Within r2SCAN meta-GGA, the (121) surface of LaIr5Si2 in Immm is found to have a surface energy γ of 1.9 J/m².
The (001) surface of Y17Bi6SbO36 in #1 was studied in r2SCAN meta-GGA, where its surface energy γ equals 0.8 J/m².
Within r²SCAN+rVV10, the (190) surface of LiHgI3 in #36 (remark: perhaps lowered by a distortion) is found to have a surface energy γ of 0.2 J/m².
The (11-20) surface of Bi4Te3Se3 in #160 was studied in r²SCAN+rVV10, where its surface energy γ equals 0.6 J/m².